Calculated properties

According to PBEsol, Mg$_3$Pt$_2$Cu (Cmmm) has a formation energy of -0.56 eV per atom.

At the MGGAC level, ordered MgS$_{0.5}$Se$_{0.25}$Te$_{0.25}$ (Cm) shows a theoretical smallest direct gap of 3.354 eV.

According to PBEsol, Ca$_2$HfS$_4$ (I4/mmm) has a density of 3.864 g/cm³, a mean distance to the nearest neighbour of 2.503 Å, a lattice constant a of 4.838 Å, a lattice constant c of 14.21 Å and a mean distance from the Ca site to its 9 nearest neighbours of 3.218 Å.

According to HSE06, Y$_2$Sc$_2$CSb$_2$ (I4/mmm) has a theoretical band gap of 0.00 eV.